When Ta2Zn3Al3 in Pmmm is calculated with r2SCAN meta-GGA, the unscreened free-carrier plasma energy ħω_p is 5.32 eV, the unscreened plasma energy (minimum over polarisation directions) is 5.23 eV, the energy of the lowest-lying plasmon is 17.14 eV, the solar absorptance of an opaque sample is 46 %, the fraction of daylight transmitted by a 10-nm-thick film is 27 % and the spectral width of the indefinite-permittivity range is 0.00 eV.

We ran r2SCAN meta-GGA on tetragonal Co1 In1 La2 in P4/mmm and found that its unscreened free-carrier plasma energy ħω_p is 3.84 eV, its unscreened plasma energy (minimum over polarisation directions) is 3.47 eV, its energy of the lowest-lying plasmon is 11.45 eV, its solar absorptance of an opaque sample is 42 %, its fraction of daylight transmitted by a 10-nm-thick film is 19 % and its spectral width of the indefinite-permittivity range is 0.00 eV.

When tetragonal Al4 Au3 Ba2 Cu1 in P-4m2 is calculated with r2SCAN meta-GGA, the unscreened free-carrier plasma energy ħω_p is 4.10 eV, the unscreened plasma energy (minimum over polarisation directions) is 3.28 eV, the energy of the lowest-lying plasmon is 10.98 eV, the LSPR quality factor −ε′/ε″ (λ = 633 nm) is 0.58, the solar absorptance of an opaque sample is 34 % and the fraction of daylight transmitted by a 10-nm-thick film is 28 %.

When orthorhombic Ag1 Au5 in Cmmm is calculated with r2SCAN meta-GGA, the unscreened free-carrier plasma energy ħω_p is 8.35 eV, the LSPR quality factor −ε′/ε″ (λ = 633 nm) is 7.0, the solar absorptance of an opaque sample is 19 %, the fraction of daylight transmitted by a 10-nm-thick film is 63 %, the spectral width of the indefinite-permittivity range is 0.00 eV and the mean imaginary dielectric constant ε₂ due to interband transitions at wavelengths of 800 to 2500 nm is 8.5.

We ran r2SCAN meta-GGA on Cu5SiSb in P4/mmm and found that its unscreened free-carrier plasma energy ħω_p is 6.72 eV, its unscreened plasma energy (minimum over polarisation directions) is 5.06 eV, its energy of the lowest-lying plasmon is 1.88 eV, its energy width of the transparent range above the plasmon is 0.00 eV, its solar absorptance of an opaque sample is 38 % and its fraction of daylight transmitted by a 10-nm-thick film is 34 %.

When monoclinic La4 P1 Pt1 Se2 in P2/m is calculated with r²SCAN+rVV10, the unscreened free-carrier plasma energy ħω_p is 2.35 eV, the unscreened plasma energy (minimum over polarisation directions) is 1.81 eV, the energy of the lowest-lying plasmon is 11.79 eV, the solar absorptance of an opaque sample is 64 %, the fraction of daylight transmitted by a 10-nm-thick film is 65 % and the spectral width of the indefinite-permittivity range is 0.00 eV.

We ran r2SCAN meta-GGA on trigonal Mg1 Pt2 Sc2 Y1 in P-3m1 and found that its unscreened free-carrier plasma energy ħω_p is 3.39 eV, its unscreened plasma energy (minimum over polarisation directions) is 3.09 eV, its energy of the lowest-lying plasmon is 12.28 eV, its LSPR quality factor −ε′/ε″ (λ = 633 nm) is 0.29, its solar absorptance of an opaque sample is 44 % and its fraction of daylight transmitted by a 10-nm-thick film is 36 %.

When orthorhombic Cu1 Ni1 Zn2 in Cmmm is calculated with r2SCAN meta-GGA, the unscreened free-carrier plasma energy ħω_p is 7.26 eV, the unscreened plasma energy (minimum over polarisation directions) is 5.73 eV, the energy of the lowest-lying plasmon is 12.60 eV, the LSPR quality factor −ε′/ε″ (λ = 633 nm) is 0.51, the solar absorptance of an opaque sample is 31 % and the fraction of daylight transmitted by a 10-nm-thick film is 31 %.

When tetragonal Au1 Cu1 Pt1 in I4mm is calculated with r2SCAN meta-GGA, the unscreened free-carrier plasma energy ħω_p is 7.07 eV, the unscreened plasma energy (minimum over polarisation directions) is 6.72 eV, the LSPR quality factor −ε′/ε″ (λ = 633 nm) is 0.57, the solar absorptance of an opaque sample is 32 %, the fraction of daylight transmitted by a 10-nm-thick film is 26 % and the spectral width of the indefinite-permittivity range is 0.00 eV.

We ran r2SCAN meta-GGA on orthorhombic Al3 Co1 Mg1 in Pnma and found that its unscreened free-carrier plasma energy ħω_p is 3.96 eV, its unscreened plasma energy (minimum over polarisation directions) is 3.44 eV, its energy of the lowest-lying plasmon is 15.88 eV, its LSPR quality factor −ε′/ε″ (λ = 633 nm) is 0.06, its solar absorptance of an opaque sample is 36 % and its fraction of daylight transmitted by a 10-nm-thick film is 19 %.

When hexagonal In3 La2 Ru1 in P63/mmc is calculated with r2SCAN meta-GGA, the unscreened free-carrier plasma energy ħω_p is 2.47 eV, the unscreened plasma energy (minimum over polarisation directions) is 1.94 eV, the energy of the lowest-lying plasmon is 12.21 eV, the solar absorptance of an opaque sample is 44 %, the fraction of daylight transmitted by a 10-nm-thick film is 17 % and the spectral width of the indefinite-permittivity range is 0.00 eV.

When rhombohedral Ag4 Ca1 Ga2 in R-3m is calculated with r2SCAN meta-GGA, the unscreened free-carrier plasma energy ħω_p is 5.81 eV, the unscreened plasma energy (minimum over polarisation directions) is 4.50 eV, the energy of the lowest-lying plasmon is 7.94 eV, the LSPR quality factor −ε′/ε″ (λ = 633 nm) is 2.1, the solar absorptance of an opaque sample is 22 % and the fraction of daylight transmitted by a 10-nm-thick film is 42 %.

We ran r2SCAN meta-GGA on monoclinic Ag2 Cu4 Y3 in C2/m and found that its unscreened free-carrier plasma energy ħω_p is 4.66 eV, its unscreened plasma energy (minimum over polarisation directions) is 3.62 eV, its energy of the lowest-lying plasmon is 5.06 eV, its LSPR quality factor −ε′/ε″ (λ = 633 nm) is 1.4, its solar absorptance of an opaque sample is 30 % and its fraction of daylight transmitted by a 10-nm-thick film is 46 %.

When La2ScHfP4 in P2/m is calculated with r2SCAN meta-GGA, the unscreened free-carrier plasma energy ħω_p is 3.83 eV, the unscreened plasma energy (minimum over polarisation directions) is 3.75 eV, the energy of the lowest-lying plasmon is 0.98 eV, the energy width of the transparent range above the plasmon is 0.12 eV, the solar absorptance of an opaque sample is 61 % and the fraction of daylight transmitted by a 10-nm-thick film is 37 %.

When tetragonal B2 C1 Ce1 Ir2 in I4/mmm is calculated with r2SCAN meta-GGA, the unscreened free-carrier plasma energy ħω_p is 2.23 eV, the energy of the lowest-lying plasmon is 17.86 eV, the solar absorptance of an opaque sample is 44 %, the fraction of daylight transmitted by a 10-nm-thick film is 23 % and the mean imaginary dielectric constant ε₂ due to interband transitions at wavelengths of 800 to 2500 nm is 40.

We ran r2SCAN meta-GGA on tetragonal Ag1 Cu2 S4 Ti1 in I-42m and found that its unscreened free-carrier plasma energy ħω_p is 1.59 eV, its energy of the lowest-lying plasmon is 17.90 eV, its solar absorptance of an opaque sample is 68 %, its fraction of daylight transmitted by a 10-nm-thick film is 47 %, its spectral width of the indefinite-permittivity range is 0.00 eV and its mean imaginary dielectric constant ε₂ due to interband transitions at wavelengths of 800 to 2500 nm is 7.0.

We ran r2SCAN meta-GGA on tetragonal Ca1 Sc2 Zn3 in P4/mmm and found that its unscreened free-carrier plasma energy ħω_p is 4.02 eV, its unscreened plasma energy (minimum over polarisation directions) is 2.81 eV, its energy of the lowest-lying plasmon is 12.63 eV, its LSPR quality factor −ε′/ε″ (λ = 633 nm) is 0.08, its solar absorptance of an opaque sample is 44 % and its fraction of daylight transmitted by a 10-nm-thick film is 33 %.

We ran r²SCAN+rVV10 on La4SnPS2 in P2/m and found that its unscreened free-carrier plasma energy ħω_p is 3.02 eV, its unscreened plasma energy (minimum over polarisation directions) is 2.95 eV, its energy of the lowest-lying plasmon is 11.74 eV, its solar absorptance of an opaque sample is 65 %, its fraction of daylight transmitted by a 10-nm-thick film is 51 % and its spectral width of the indefinite-permittivity range is 0.00 eV.

We ran r2SCAN meta-GGA on monoclinic Pt1 V5 in C2/m and found that its unscreened free-carrier plasma energy ħω_p is 4.67 eV, its unscreened plasma energy (minimum over polarisation directions) is 4.19 eV, its energy of the lowest-lying plasmon is 10.98 eV, its LSPR quality factor −ε′/ε″ (λ = 633 nm) is 0.25, its solar absorptance of an opaque sample is 35 % and its fraction of daylight transmitted by a 10-nm-thick film is 18 %.

We ran r2SCAN meta-GGA on cubic Ru1 Zn3 in Pm-3m and found that its unscreened free-carrier plasma energy ħω_p is 4.86 eV, its energy of the lowest-lying plasmon is 15.28 eV, its solar absorptance of an opaque sample is 48 %, its fraction of daylight transmitted by a 10-nm-thick film is 41 % and its mean imaginary dielectric constant ε₂ due to interband transitions at wavelengths of 800 to 2500 nm is 24.

When rhombohedral Ir1 La2 Rh3 in R-3m is calculated with r2SCAN meta-GGA, the unscreened free-carrier plasma energy ħω_p is 3.41 eV, the energy of the lowest-lying plasmon is 10.42 eV, the LSPR quality factor −ε′/ε″ (λ = 633 nm) is 0.43, the solar absorptance of an opaque sample is 37 %, the fraction of daylight transmitted by a 10-nm-thick film is 21 % and the spectral width of the indefinite-permittivity range is 0.00 eV.

When triclinic Au1 In1 Sn1 in P-1 is calculated with r2SCAN meta-GGA, the unscreened free-carrier plasma energy ħω_p is 5.96 eV, the unscreened plasma energy (minimum over polarisation directions) is 4.96 eV, the energy of the lowest-lying plasmon is 12.38 eV, the LSPR quality factor −ε′/ε″ (λ = 633 nm) is 0.59, the solar absorptance of an opaque sample is 27 % and the fraction of daylight transmitted by a 10-nm-thick film is 14 %.

We ran r2SCAN meta-GGA on orthorhombic Ga3 Pd1 in Pnma and found that its unscreened free-carrier plasma energy ħω_p is 5.78 eV, its unscreened plasma energy (minimum over polarisation directions) is 5.41 eV, its energy of the lowest-lying plasmon is 14.52 eV, its LSPR quality factor −ε′/ε″ (λ = 633 nm) is 0.34, its solar absorptance of an opaque sample is 30 % and its fraction of daylight transmitted by a 10-nm-thick film is 14 %.

We ran r2SCAN meta-GGA on Ca2Cu3 in Immm and found that its unscreened free-carrier plasma energy ħω_p is 4.94 eV, its unscreened plasma energy (minimum over polarisation directions) is 4.02 eV, its energy of the lowest-lying plasmon is 9.24 eV, its LSPR quality factor −ε′/ε″ (λ = 633 nm) is 1.1, its solar absorptance of an opaque sample is 32 % and its fraction of daylight transmitted by a 10-nm-thick film is 44 %.